First-principles data

LC-ωPBE-D3(BJ)/SMD//B3LYP-D4 run on Ge–Ge bond oxidation in GeH2F-GeH3 (a germanium cluster model) by H2O2 in aqueous solution, 3 extra explicit H2O, [etchant] = 1 M, multistep oxidation pathway (remark: this method missed its lab check; the change with temperature is unreliable; ωB97M-V's barriers for Ge and SiGe are far above those from measured etch rates) finished: log10 of the Eyring rate per bond in s⁻¹ (80 °C, 1 mol/L of etchant) = -11.1
LC-ωPBE-D3(BJ)/SMD//B3LYP-D4 run on Si-Si oxidation in Si(GeH3)(SiH3)(OH)-SiH3 (SiGe model cluster) by H2O2(aq), 3 extra explicit H2O, [etchant] = 1 M, multistep oxidation pathway (remark: this method missed its lab check; the change with temperature is unreliable) finished: log10 of the Eyring rate per bond in s⁻¹ (80 °C, 1 mol/L of etchant) = -7.6
LC-ωPBE-D3(BJ)/SMD//B3LYP-D4 run on the aqueous cleavage of the Si-N bond of Si(OH)3-NHSiH3 (a cluster model of silicon nitride) by H2O2 (keeping its O-O bond), 3 further explicit waters, etchant at 1 mol/L, associative path (remark: this method missed its lab check; the change with temperature is unreliable; ωB97M-V's Si-N barriers are far below those from measured etch rates) finished: log10 of the Eyring rate per bond in s⁻¹ (80 °C, 1 mol/L of etchant) = -2.2
LC-ωPBE-D3(BJ)/SMD//B3LYP-D4 run on H3PO4-mediated Si–N bond hydrolysis in Si(NH2)3–NHCH3 (SiCN cluster model) in water, associative attack at 1 molar etchant, with 3 more water molecules included explicitly (remark: this method missed its lab check; the change with temperature is unreliable; probably overstates the barrier, as another protonated group would leave first; another path, with a much lower barrier, may be taken instead; ωB97M-V's Si-N barriers are far below those from measured etch rates) finished: log10 of the Eyring rate per bond in s⁻¹ (80 °C, 1 mol/L of etchant) = 5.8, log10 of the Eyring rate per bond in s⁻¹ (160 °C, 1 mol/L of etchant) = 7.3
LC-ωPBE-D3(BJ)/SMD//B3LYP-D4 run on the aqueous cleavage of the Si-H bond of SiH(SiH3)2-H (a cluster model of silicon) by HF2⁻, 2 further explicit waters, etchant at 1 mol/L, associative path (remark: this method missed its lab check; the change with temperature is unreliable) finished: log10 of the Eyring rate per bond in s⁻¹ (80 °C, 1 mol/L of etchant) = -0.6
r2SCAN-D4/SMD//B3LYP-D4 run on the aqueous cleavage of the As-O bond of As(OH)2-OAs(OH)2 (a cluster model of the native oxide of a III-V compound of As) by HF2⁻, 3 further explicit waters, etchant at 1 mol/L, direct path with no adduct (remark: this method missed its lab check; the change with temperature is unreliable) finished: log10 of the Eyring rate per bond in s⁻¹ (80 °C, 1 mol/L of etchant) = 4.7
PBE0-D3(BJ)/SMD//B3LYP-D4 run on Si–O bond cleavage in SiF3-OSiH3 (a cluster model of SiO2) by OH⁻ in aqueous solution, associative attack at 1 molar etchant, with 3 more water molecules included explicitly (remark: this method missed its lab check; the change with temperature is unreliable) finished: log10 of the Eyring rate per bond in s⁻¹ (80 °C, 1 mol/L of etchant) = 3.0
ωB97M-V/C-PCM//B3LYP-D4 run on Si(OH)3-NH2 + N(CH3)4⁺/OH⁻ reaction in water (Si–N cleavage, silicon nitride cluster model), associative mechanism, 3 additional explicit waters, preformed etchant complex at 1 mol/L (remark: this method missed its lab check; the change with temperature is unreliable; ωB97M-V's Si-N barriers are far below those from measured etch rates) finished: log10 of the Eyring rate per bond in s⁻¹ (80 °C, 1 mol/L of preassociated etchant) = 3.6
LC-ωPBE-D3(BJ)/SMD//B3LYP-D4 run on the aqueous cleavage of the Si-O bond of Si(OH)3-OSiH3 (a cluster model of SiO2) by acid hydrolysis with H3O⁺, no further explicit waters, etchant at 1 mol/L, associative path (remark: this method missed its lab check; the change with temperature is unreliable; with so few waters the separated reactants lie too high, so the etchant seems too reactive) finished: log10 of the Eyring rate per bond in s⁻¹ (80 °C, 1 mol/L of etchant) = 0.4, log10 of the Eyring rate per bond in s⁻¹ (160 °C, 1 mol/L of etchant) = 1.7
ωB97M-V/C-PCM//B3LYP-D4 run on the aqueous cleavage of the B-F bond of [B(OH)F2-F]⁻ by OH⁻, 3 further explicit waters, etchant at 1 mol/L, dissociative path (remark: this method missed its lab check; the change with temperature is unreliable; continuum solvation is poor at so high a charge) finished: log10 of the Eyring rate per bond in s⁻¹ (80 °C, 1 mol/L of etchant) = -1.7
LC-ωPBE-D3(BJ)/SMD//B3LYP-D4 run on solution-phase Si-Si bond oxidation of Si(SiH3)2(OH)-SiH3 (Si cluster model, oxidizer: H2O2, solvent: water), no further explicit waters, etchant at 1 mol/L, one-step oxidation (remark: this method missed its lab check; the change with temperature is unreliable; a closed shell was kept, though an open one is lower) finished: log10 of the Eyring rate per bond in s⁻¹ (80 °C, 1 mol/L of etchant) = -15.0
LC-ωPBE-D3(BJ)/SMD//B3LYP-D4 run on aqueous oxidation of the Si-H bond of Si(OSiH3)3-H (a cluster model of silicon's native oxide) by peracetic acid, 3 extra explicit H2O, [etchant] = 1 M, multistep oxidation pathway (remark: this method missed its lab check; the change with temperature is unreliable) finished: log10 of the Eyring rate per bond in s⁻¹ (80 °C, 1 mol/L of etchant) = -7.7
PBE0-D3(BJ)/SMD//B3LYP-D4 run on OH⁻-induced rupture of the Si–C bond of Si(CH2SiH3)2(OH)-CH2SiH3 (a molecular model of SiC or SiCO) in aqueous media, associative attack at 1 molar etchant, with 3 more water molecules included explicitly (remark: this method missed its lab check; the change with temperature is unreliable) finished: log10 of the Eyring rate per bond in s⁻¹ (80 °C, 1 mol/L of etchant) = -6.9
LC-ωPBE-D3(BJ)/SMD//B3LYP-D4 run on aqueous cleavage of the Si-Si bond of SiH2-SiH2 in the ring SiH2(SiH2)5 (a cluster model of amorphous silicon) by water, extra explicit H2O: 3, medium: pure water, mechanism: associative (remark: this method missed its lab check; the change with temperature is unreliable) finished: log10 of the Eyring rate per bond in s⁻¹ (80 °C, in pure water) = -9.1, log10 of the Eyring rate per bond in s⁻¹ (160 °C, in pure water) = -6.6
r2SCAN-D4/SMD//B3LYP-D4 run on the aqueous oxidation of the Si-Sb bond of SiH2(OH)-SbH2 (a cluster model of antimony-doped silicon) by peracetic acid, 3 further explicit waters, etchant at 1 mol/L, multistep oxidation (remark: this method missed its lab check; the change with temperature is unreliable; B3LYP-D4 and ωB97M-V disagree, so the saddle may be misplaced) finished: log10 of the Eyring rate per bond in s⁻¹ (80 °C, 1 mol/L of etchant) = 0.6
r2SCAN-D4/SMD//B3LYP-D4 run on the aqueous oxidation of the Ge-H bond of Ge(GeH3)3-H (a cluster model of germanium) by H2O2, 3 further explicit waters, etchant at 1 mol/L, one-step oxidation (remark: this method missed its lab check; the change with temperature is unreliable; B3LYP-D4 and ωB97M-V disagree, so the saddle may be misplaced; ωB97M-V's barriers for Ge and SiGe are far above those from measured etch rates) finished: log10 of the Eyring rate per bond in s⁻¹ (80 °C, 1 mol/L of etchant) = -0.2
ωB97M-V/C-PCM//B3LYP-D4 run on aqueous cleavage of the Si-H bond of Si(OSiH3)(SiH3)(OH)-H (a cluster model of silicon with oxygen) by HF, associative attack at 1 molar etchant, with 3 more water molecules included explicitly (remark: this method missed its lab check; the change with temperature is unreliable) finished: log10 of the Eyring rate per bond in s⁻¹ (80 °C, 1 mol/L of etchant) = 0.1
PBE0-D3(BJ)/SMD//B3LYP-D4 run on aqueous-phase Si–N bond breaking by HF in silicon nitride modeled by the Si(NH2)2(OH)-NH2 cluster, associative attack at 1 molar etchant, with 3 more water molecules included explicitly (remark: this method missed its lab check; the change with temperature is unreliable; ωB97M-V's Si-N barriers are far below those from measured etch rates) finished: log10 of the Eyring rate per bond in s⁻¹ (80 °C, 1 mol/L of etchant) = 8.7
ωB97M-V/C-PCM//B3LYP-D4 run on OH⁻-induced Si–N bond breaking in water at the SiF-NH vertex of a Si4(NH)6 cage that represents silicon nitride and carries H at its remaining vertices, associative attack at 1 molar etchant, with 3 more water molecules included explicitly (remark: this method missed its lab check; the change with temperature is unreliable; ωB97M-V's Si-N barriers are far below those from measured etch rates) finished: log10 of the Eyring rate per bond in s⁻¹ (80 °C, 1 mol/L of etchant) = 3.6
r2SCAN-D4/SMD//B3LYP-D4 run on aqueous cleavage of the Sb-O bond of Sb(OH)2-OSb(OH)2 (a cluster model of the native oxide of a III-V compound of Sb) by HF, associative attack at 1 molar etchant, with 3 more water molecules included explicitly (remark: this method missed its lab check; the change with temperature is unreliable) finished: log10 of the Eyring rate per bond in s⁻¹ (80 °C, 1 mol/L of etchant) = 8.2
r2SCAN-D4/SMD//B3LYP-D4 run on aqueous oxidation of the Si-H bond of Si(BH3⁻)(SiH3)(OH)-H (a cluster model of silicon with boron) by peracetic acid, microsolvated by 3 additional waters, 1 mol/L etchant, concerted oxidation (remark: this method missed its lab check; the change with temperature is unreliable; B3LYP-D4 and ωB97M-V disagree, so the saddle may be misplaced) finished: log10 of the Eyring rate per bond in s⁻¹ (80 °C, 1 mol/L of etchant) = 4.6
r2SCAN-D4/SMD//B3LYP-D4 run on NH3-mediated water attack that cleaves the Si–O bond of Si(OSiH3)2(CH3)-OSiH3 (a molecular model of a low-κ organosilicate) in aqueous solution, associative attack at 1 molar etchant, with 3 more water molecules included explicitly (remark: this method missed its lab check; the change with temperature is unreliable) finished: log10 of the Eyring rate per bond in s⁻¹ (80 °C, 1 mol/L of etchant) = 1.1
PBE0-D3(BJ)/SMD//B3LYP-D4 run on aqueous-phase Si–N bond breaking by H2SO4 in silicon nitride modeled by the Si(NHSiH3)3-NH2 cluster, associative mechanism, 3 additional explicit waters, preformed etchant complex at 1 mol/L (remark: this method missed its lab check; the change with temperature is unreliable; ωB97M-V's Si-N barriers are far below those from measured etch rates) finished: log10 of the Eyring rate per bond in s⁻¹ (80 °C, 1 mol/L of preassociated etchant) = 7.7, log10 of the Eyring rate per bond in s⁻¹ (160 °C, 1 mol/L of preassociated etchant) = 8.5
ωB97M-V/C-PCM//B3LYP-D4 run on Al–O bond cleavage in Al(OH)F(H2O)-OAl(OH)2(H2O) (a cluster model of Al2O3) by HF2⁻ in aqueous solution, microsolvated by 3 extra waters, 1 mol/L etchant, metal binds the entering ligand first (remark: this method missed its lab check; the change with temperature is unreliable; the metal has fewer neighbors than in many solids, so may react far more easily than its film; the metal may hold too few waters; ωB97M-V's barriers on metals are below measured ones; forms with a further bridge, which can be much lower, were left out) finished: log10 of the Eyring rate per bond in s⁻¹ (80 °C, 1 mol/L of etchant) = 6.9